| Crystal | Theory | Remark | Result |
|---|---|---|---|
| gas-phase dissociation InMeF⁻ → InMe⁻ + F | ωB97M-V//ωB97X-D3(BJ) | not checked against measurements | ΔE_diss(0 K) 5.45 eV |
| the reaction CH3CH2OH* + F* → CH3CH2O* + HF* on Rh(111) | harmonic transition-state theory on RPBE//rev-vdW-DF2 | - | log10 of the reverse rate constant in s⁻¹ at 300 °C, per site at unit coverages 10.1 |